Computed values

Ru in P6₃/mmc, Si solute–vacancy exchange jump into a neighboring Ru site, d = 2.64 Å, Δ(x, y, z) = (0.33, 0.67, 0.5) in fractional coordinates by r2SCAN (remark: not checked against measurements) -> energy barrier 0.62 eV
θ-TaN(0001), with a full layer of NH in the places of the next N, surface Ta atom (bonded to 6 N; 1.2 Å below the surface's top heavy atom; one of 12 alike) by PBEsol ΔSCF on r²SCAN+rVV10 geometries (remark: its lab check passed, but had no case like this; an idealized termination; the slab is probably too thin, so it may be 0.4 eV off) -> core-level Ta 4f7/2 binding-energy shift (relative to the substrate's own line) -1.16 eV
gaseous GaMe(NHMe)⁺, cation of: methyl(methylamido)gallium by ωB97M-V//ωB97X-D3(BJ) -> ground-state spin multiplicity 1
a-In-Ga-O (cation ratio In:Ga = 1:5), Ga atom (neighbours O at 1.82, 1.86 and 1.95 Å; nearest metal Ga at 2.79 Å; 1.83 Å from the defect) with the most spin in its sphere at an O vacancy (charge +1; the missing O was bonded to 3 Ga; nearest metals Ga at 1.8 Å, Ga at 2.2 Å, Ga at 2.2 Å, Ga at 2.7 Å and Ga at 3.4 Å) by r2SCAN (remark: a learned potential made the glass; this form is never the stable one in HSE06) -> net s spin on the atom (in its PAW sphere) 0.160 electrons, net p spin on the atom (in its PAW sphere) 0.119 electrons, net d spin on the atom (in its PAW sphere) 0.000 electrons
chlorinated monoclinic HfO₂(1̄11) surface at a Cl coverage of 9.2 nm⁻², top Hf atom (originally bonded to 4 O and 3 Cl) carrying 1 OCH3 (the surface has 1 Cl fewer), 1.31 nm^2 surface supercell by r²SCAN+rVV10 (remark: includes the strain of a crowded layer) -> Bader charge of the Hf atom 2.66 e, total Bader charge of the ligands -0.70 e, outward displacement of the Hf atom -0.02 Å, length of the Hf atom's shortest bond to the surface 2.01 Å, number of the Hf atom's remaining bonds to the surface 6
amorphous In-Ga-Zn oxide (In:Ga:Zn = 1:1:4), Ga atom (bonded to 4 O at 1.84 to 1.87 Å), defect-free, quenched sample 4 by LAK on r²SCAN geometries (remark: such values missed their lab check; a learned potential made the glass) -> quadrupole coupling C_Q of ⁷¹Ga 8.2 MHz
(0001) slab in vacuum with 4 cation layers cleaved from bulk wurtzite AlN (space group P6_3mc), 2×2 cell, with 1 × (N³⁻ added on the positive face and N³⁻ taken off on the negative face) per 33 Å² cell by r²SCAN+rVV10 (remark: not checked against measurements) -> mean cation Bader charge in cation layer 1 (counted from the polarization's positive face) 2.37 e, mean cation Bader charge in cation layer 2 (counted from the polarization's positive face) 2.41 e, mean cation Bader charge in cation layer 3 (counted from the polarization's positive face) 2.42 e, mean cation Bader charge in cation layer 4 (counted from the polarization's positive face) 2.29 e
gas-phase dissociation SbH2(OEt)⁺ → SbH2⁺ + OEt by ωB97M-V//ωB97X-D3(BJ) (remark: not checked against measurements; a structure keeps a stray imaginary mode) -> dissociation energy at 0 K 2.40 eV